Calculated properties

Zr2IrAuSn2 (R3m), Fe substituting for Ir, 1 in 4 | HSEsol | calculated widest band gap in the vicinity of the Fermi level 0.476 eV | calculated HOMO-LUMO gap 0.000 eV | net spin magnetisation per cell 1 μ_B | highest spin moment of any atom 2.070 μ_B
rutile HfO2 (P42/mnm), (100) surface, 12.1 Å film | SCAN | electron affinity (EA) 3.8 eV [measured: HfO2 (phase not stated): electron affinity 2.5 eV]
RuSeTe (Pmn21), (100) surface, 3.9 Å film | DFT (LDA) | E$_{vac}$ − E$_F$ 4.9 eV
C$_2$NbTi (#166), (10-10) face, 3.6-Å-thick slab | DFT-PBE | specific surface energy 2.8 J/m2
In3NAs2 (P3m1), C substituting for N, 1 in 4 | SevenNet-l3i5 (machine-learned potential) | substitution energy 1.3 eV
AlInSe$_4$Zn (#82), substitutional N on the Se site, substitution level 1/20 | B3LYP | calculated HOMO-LUMO gap 1.581 eV | net spin magnetisation per cell 1 μ_B | highest spin moment of any atom 0.552 μ_B
CdO (cadmium(II) oxide) (#225), (110) face, 6.6-Å-thick slab | PBEsol+SOC | calculated band gap 0.0 eV [measured: bulk CdO (Fm-3m): optical gap 2.5 eV (direct)]
alpha-cristobalite silicon dioxide, (100) face, 12.7-Å-thick slab | DFT-PBE | average nearest-neighbor distance 1.604 Å | film thickness measured between the outermost atomic centers 12.14 Å | minimum nearest-neighbour distance 1.538 Å
MoP (molybdenum monophosphide) (#187), (11-20) face, 9.6-Å-thick slab | DFT-PBE | electronic density of states near the Fermi level (within about 0.2 eV) 0.887 states/eV per atom
GeSiO4 (Pmn21), (100) surface, 8.4 Å film | DFT-PBEsol | specific surface energy 2.3 J/m2
CaMg$_3$ (#225), substitutional Au on the Mg site (next to 8 Mg), substitution level 1/24 | DFT-r2SCAN | electronic density of states near the Fermi level (within about 0.4 eV) 0.475 states/eV per atom
Al$_5$AsP$_4$ (#8), neutral vacant Al site (next to 1 As and 3 P), simulation box of 30 atoms | DFT-r2SCAN | net spin magnetisation per cell 3.002 μ_B | highest spin moment of any atom 0.310 μ_B